Simulation summary

When Ba$_3$SrSn$_2$O$_8$ in #38 is calculated with r²SCAN-L (remark: doubtful: it includes the strain energy of another functional's geometry), the E$_{mix}$ (ref. Ba$_2$SnO$_4$ and Sr$_2$SnO$_4$, both I4/mmm) is 7.604 meV per atom.
We ran HSE12 on BaSrSnO$_4$ in #63 (remark: doubtful: it includes the strain energy of another functional's geometry) and found that its E$_{mix}$ (ref. Ba$_2$SnO$_4$ and Sr$_2$SnO$_4$, both I4/mmm) is 12.95 meV per atom.